{"compound": "orthorhombic TiO2", "space_group": "Pna21", "method": "GGA-PBEsol", "lowest q = 0 optical phonon frequency ν_opt (minus sign if imaginary) [1/cm]": 22.75, "mean high-frequency relative permittivity": 3.207, "long-wavelength refractive index n_∞ averaged over polarisation directions": 1.791, "experimental value": "TiO2 (phase not stated): refractive index = 2.7; TiO2 (rutile, P42/mnm): electronic permittivity = 7"}